We ran r2SCAN on Y2CoInC (space group P4/mmm) and found that its logarithmic volume derivative of the magnetic moment is 1.25 and its modulus of hydrostatic compression is 93.8 GPa.

When CeZn11 (space group I41/amd) is calculated with r2SCAN, the logarithmic volume derivative of the magnetic moment is 0.48 and the modulus of hydrostatic compression is 91.6 GPa.

We ran r2SCAN on Fe3Co5 (space group Cmmm) and found that its logarithmic volume derivative of the magnetic moment is 0.30 and its modulus of hydrostatic compression is 208 GPa.

When La2AgIn (space group Fm-3m) is calculated with r2SCAN, the logarithmic volume derivative of the magnetic moment is -4.57 and the modulus of hydrostatic compression is 50.3 GPa.

When W6Co6C (space group Fd-3m) is calculated with r2SCAN, the logarithmic volume derivative of the magnetic moment is 1.63 and the modulus of hydrostatic compression is 292 GPa.

We ran r2SCAN on Sr2ScZrO6 (space group C2/m) and found that its logarithmic volume derivative of the magnetic moment is 0.40 and its modulus of hydrostatic compression is 138 GPa.

When La5ZnPb3 (space group P63/mcm) is calculated with r2SCAN, the logarithmic volume derivative of the magnetic moment is 0.00 and the modulus of hydrostatic compression is 47.2 GPa.

We ran r2SCAN+rVV10 on CrMo2Te2Se4 (space group Pc) and found that its logarithmic volume derivative of the magnetic moment is 0.34 and its modulus of hydrostatic compression is 35.2 GPa.

When Ba5Si2As (space group I4/mcm) is calculated with r2SCAN, the logarithmic volume derivative of the magnetic moment is -0.15 and the modulus of hydrostatic compression is 28.6 GPa.

When DyFe2SiC (space group Cmcm) is calculated with r2SCAN (remark: 4f moments left out), the logarithmic volume derivative of the magnetic moment is 1.71 and the modulus of hydrostatic compression is 143 GPa.

When Zr3Ti3NiSb2 (space group P-62m) is calculated with r2SCAN, the logarithmic volume derivative of the magnetic moment is 5.61 and the modulus of hydrostatic compression is 117 GPa.

When Ba6GeP2 (space group C2/m) is calculated with r2SCAN+rVV10, the logarithmic volume derivative of the magnetic moment is -0.21 and the modulus of hydrostatic compression is 20.6 GPa.